{"formula": "defect zinc-blende Si3P4(311) surface", "xc": "r2SCAN", "remark": "may be polar", "surface energy γ [J m⁻²]": 0.97}
{"formula": "MoSr3O6", "sg": "Cmc21, No. 36", "xc": "r2SCAN", "E_f [eV per atom]": -2.75}
{"formula": "LaBa2SbO6(02-21) surface", "sg": "R-3, No. 148", "xc": "r2SCAN", "surface energy γ [J m⁻²]": 1.26}
{"formula": "CdMg4Te5", "sg": "P3m1, No. 156", "xc": "r2SCAN with independent particles and G0W0's gap, at 589 nm", "Δn at 589 nm (for hν < direct E_g)": 0.011, "index of refraction at λ = 589 nm (if hν is below the direct bandgap)": 2.37}
{"formula": "Ag2SiS3", "sg": "P21/c, No. 14", "xc": "PBEsol, quasi-harmonic to first order", "average linear thermal expansion coefficient at 300 K (PBEsol) [×10⁻⁶ K⁻¹]": 17.5, "mode-averaged Grüneisen parameter at 300 K calculated with the PBEsol functional": 1.29, "PBEsol thermal pressure coefficient at 300 K [MPa/K]": 2.30, "axial thermal expansivity α_a at T = 300 K using the PBEsol functional [×10⁻⁶ K⁻¹]": 38.2, "PBEsol linear thermal expansion coefficient along the b axis at 300 K [×10⁻⁶ K⁻¹]": 21.4, "α_c (300 K, PBEsol) [×10⁻⁶ K⁻¹]": 12.0}
{"formula": "SnFe8Zr3", "sg": "R3m, No. 160", "xc": "r2SCAN", "mass per unit volume [g/cm^3]": 7.84, "energy above the convex hull of competing phases [meV atom⁻¹]": 36, "crystal binding energy relative to isolated atoms [eV per atom]": 4.99, "density of states at the Fermi energy [per eV per atom]": 0.37}
{"formula": "ZnCd2Se2S", "sg": "Imm2, No. 44", "case": "temperature: 300", "xc": "r2SCAN", "κ_L along the highest-κ direction at 300 K (r2SCAN, BTE) [W/(m K)]": 6.78, "mean κ_lat at 300 K with no phonon–isotope scattering (r2SCAN phonon BTE) [W/(m K)]": 6.62, "four-phonon scattering rate of heat-carrying phonons normalized to their total rate at 300 K (Boltzmann equation, r2SCAN functional) [%]": 21.6, "MFP below which phonons contribute 50% of κ_lat at 300 K (r²SCAN, BTE) [nm]": 190.4, "aa component of the lattice thermal conductivity tensor at 300 K (BTE with r2SCAN force constants) [W/(m K)]": 6.78, "lattice thermal conductivity along the b axis at 300 K (BTE, r2SCAN) [W/(m K)]": 6.09}
{"formula": "Ti5Be3", "sg": "P4/mmm", "xc": "r2SCAN", "superconducting gap variation across the Fermi surface (r2SCAN, SOC-corrected where applicable) [%]": 81, "defect-free London length λ_L calculated with r2SCAN, including the spin-orbit correction if any [nm]": 77, "r2SCAN superconducting coherence length in the clean limit, including any spin-orbit correction [nm]": 340, "λ_ep⟨(ħω)²⟩ [meV²]": 367, "logarithmic average phonon frequency ω_log in r2SCAN, including any spin-orbit correction [meV]": 22.1}
{"formula": "Co(C6H6O2N4S)2(NO3)2", "sg": "P-1, No. 2", "xc": "r2SCAN", "mass per unit volume [g/cm^3]": 1.82, "energy above the convex hull of competing phases [meV atom⁻¹]": 446, "crystal binding energy relative to isolated atoms [eV per atom]": 4.58}
{"formula": "C3S2 (carbon subsulfide)", "sg": "Cmce, No. 64", "xc": "optB86b-vdW", "volume per atom [Å³ per atom]": 20.6}
{"formula": "W3Si4", "sg": "I4/mmm, No. 139", "xc": "r2SCAN", "shear modulus μ [GPa]": 192, "elastic modulus [GPa]": 458}
{"formula": "Cr2Mn3Ge3O12 garnet", "xc": "r2SCAN+U", "shear modulus μ [GPa]": 68, "elastic modulus [GPa]": 177}
{"formula": "Ruddlesden–Popper Zr2Ba3O7", "xc": "r2SCANh", "E_f [eV per atom]": -3.49}
{"formula": "TaY6O12", "sg": "R-3, No. 148", "xc": "r2SCAN+rVV10", "theoretical energy gap [eV]": 0.00}
{"formula": "Fe7Mn6(10-14) surface", "sg": "R-3m, No. 166", "xc": "r2SCAN", "surface energy γ [J m⁻²]": 2.17}
{"formula": "Bi2IrMg6(10-10) surface", "sg": "P-62m, No. 189", "xc": "r2SCAN", "surface energy γ [J m⁻²]": 0.45}